{"formula": "IrSi", "sg": "#62", "case": "Ir excess of 0.2 at.%", "xc": "PBEsol + dilute-defect thermodynamics", "remark": "the same calculation in r2SCAN missed its lab check on diffusion in compounds; the perfect crystal would probably distort at 0 K; the crystal distorts easily, so it may depend on the cell; may not be converged with the cell's size", "apparent activation energy of b-axis diffusion at 300 °C, Si vacancy mechanism, formation plus migration [eV]": 2.31, "Q_eff ∥ b (300 °C, Ir antisite-vacancy pair, formation + migration) [eV]": 1.48, "sum of effective formation and migration energies for Ir interstitial diffusion along b at 300 °C [eV]": 2.67, "sum of effective formation and migration energies for Si interstitial diffusion along b at 300 °C [eV]": 4.40}
{"formula": "YSi", "sg": "#63", "case": "Si excess of 0.2 at.%", "xc": "PBEsol + dilute-defect thermodynamics", "remark": "the same calculation in r2SCAN missed its lab check on diffusion in compounds; a lower path may exist", "E_a^eff (V_Si, a axis, 300 °C), formation + migration [eV]": 7.77, "Arrhenius activation energy of D_a for the Si antisite-vacancy pair at 300 °C, including defect formation and migration [eV]": 2.31, "effective activation energy for divacancy-mediated diffusion along the a axis at 300 °C (formation + migration) [eV]": 5.65, "E_a,eff(Si_i, ∥a, 300 °C), formation plus migration [eV]": 2.92}
{"formula": "TiSi2", "sg": "#63", "case": "Ti excess of 0.2 at.%", "xc": "RPBE + dilute-defect thermodynamics", "remark": "the same calculation in r2SCAN missed its lab check on diffusion in compounds", "apparent activation energy of b-axis diffusion at 300 °C, Si vacancy mechanism, formation plus migration [eV]": 1.66, "sum of effective formation and migration energies for Si interstitial diffusion along b at 300 °C [eV]": 6.13}
{"formula": "Zr2Si", "sg": "I4/mcm", "case": "0.2 at.% excess Si", "xc": "r2SCAN + dilute-defect thermodynamics", "remark": "this method missed its lab check on diffusion in compounds; a lower path may exist", "effective E_a of diffusion by the Si vacancy mechanism at 300 °C, basal plane, sum of formation and migration energies [eV]": 9.80, "Q_eff ⊥ c (300 °C, Si antisite-vacancy pair, formation + migration) [eV]": 4.48, "Q_eff ⊥ c (300 °C, Zr antisite-vacancy pair, formation + migration) [eV]": 14.83, "Q_2V,eff (⟂ c, 300 °C), E_f,2V + E_m,2V [eV]": 8.21, "basal-plane apparent activation energy for diffusion by the Si interstitial mechanism at 300 °C, formation plus migration [eV]": 3.65, "basal-plane apparent activation energy for diffusion by the Zr interstitial mechanism at 300 °C, formation plus migration [eV]": 7.48}
{"formula": "LuSi", "sg": "#63", "case": "Lu excess of 0.2 at.%", "xc": "RPBE + dilute-defect thermodynamics", "remark": "the same calculation in r2SCAN missed its lab check on diffusion in compounds; a lower path may exist", "E_a^eff (V_Si, a axis, 300 °C), formation + migration [eV]": 4.05, "Arrhenius activation energy of D_a for the Si antisite-vacancy pair at 300 °C, including defect formation and migration [eV]": 10.50, "effective activation energy for divacancy-mediated diffusion along the a axis at 300 °C (formation + migration) [eV]": 4.75}
{"formula": "VSi2", "sg": "#180", "case": "V excess of 0.2 at.%", "xc": "RPBE + dilute-defect thermodynamics", "remark": "the same calculation in r2SCAN missed its lab check on diffusion in compounds", "effective activation energy of Si vacancy diffusion along the c axis at 300 °C (formation + migration) [eV]": 1.97, "effective activation energy of Si interstitial diffusion along the c axis at 300 °C (formation + migration) [eV]": 5.72, "effective activation energy of V interstitial diffusion along the c axis at 300 °C (formation + migration) [eV]": 5.19}
{"formula": "ZrSi2", "sg": "Cmcm", "case": "0.2 at.% excess Zr", "xc": "PBEsol + dilute-defect thermodynamics", "remark": "the same calculation in r2SCAN missed its lab check on diffusion in compounds", "apparent activation energy of b-axis diffusion at 300 °C, Si vacancy mechanism, formation plus migration [eV]": 1.81, "sum of effective formation and migration energies for Si interstitial diffusion along b at 300 °C [eV]": 5.25}
{"formula": "LaSi2", "sg": "#141", "case": "Si excess of 0.2 at.%", "xc": "RPBE + dilute-defect thermodynamics", "remark": "the same calculation in r2SCAN missed its lab check on diffusion in compounds", "effective E_a of diffusion by the Si vacancy mechanism at 300 °C, basal plane, sum of formation and migration energies [eV]": 1.52, "Q_eff ⊥ c (300 °C, La antisite-vacancy pair, formation + migration) [eV]": 8.19}
{"formula": "Rh2Si", "sg": "#62", "case": "Si excess of 0.2 at.%", "xc": "RPBE + dilute-defect thermodynamics", "remark": "the same calculation in r2SCAN missed its lab check on diffusion in compounds; a lower path may exist", "effective activation energy of Si vacancy diffusion along the c axis at 300 °C (formation + migration) [eV]": 5.95, "Q_eff ∥ c (300 °C, Rh antisite-vacancy pair, formation + migration) [eV]": 9.47, "total effective activation energy along c for diffusion by vacancy pairs (divacancies) at 300 °C, formation plus migration [eV]": 4.61}
{"formula": "NbSi2", "sg": "#180", "case": "Si excess of 0.2 at.%", "xc": "RPBE + dilute-defect thermodynamics", "remark": "the same calculation in r2SCAN missed its lab check on diffusion in compounds", "effective E_a of diffusion by the Si vacancy mechanism at 300 °C, basal plane, sum of formation and migration energies [eV]": 3.69, "basal-plane apparent activation energy for diffusion by the Si interstitial mechanism at 300 °C, formation plus migration [eV]": 2.68}
{"formula": "NiSi", "sg": "Pnma", "case": "0.2 at.% excess Ni", "xc": "RPBE + dilute-defect thermodynamics", "remark": "the same calculation in r2SCAN missed its lab check on diffusion in compounds", "apparent activation energy of b-axis diffusion at 300 °C, Si vacancy mechanism, formation plus migration [eV]": 1.37, "Q_eff ∥ b (300 °C, Ni antisite-vacancy pair, formation + migration) [eV]": 1.14, "effective diffusion activation energy parallel to b at 300 °C, divacancy mechanism, including formation and migration terms [eV]": 2.95, "sum of effective formation and migration energies for Ni interstitial diffusion along b at 300 °C [eV]": 2.26, "sum of effective formation and migration energies for Si interstitial diffusion along b at 300 °C [eV]": 4.41}
{"formula": "Ti5Si3", "sg": "#193", "case": "Si excess of 0.2 at.%", "xc": "RPBE + dilute-defect thermodynamics", "remark": "the same calculation in r2SCAN missed its lab check on diffusion in compounds; a lower path may exist", "effective E_a of diffusion by the Si vacancy mechanism at 300 °C, basal plane, sum of formation and migration energies [eV]": 7.31, "Q_eff ⊥ c (300 °C, Si antisite-vacancy pair, formation + migration) [eV]": 5.12, "Q_eff ⊥ c (300 °C, Ti antisite-vacancy pair, formation + migration) [eV]": 10.17, "basal-plane apparent activation energy for diffusion by the Si interstitial mechanism at 300 °C, formation plus migration [eV]": 4.33, "basal-plane apparent activation energy for diffusion by the Ti interstitial mechanism at 300 °C, formation plus migration [eV]": 6.00}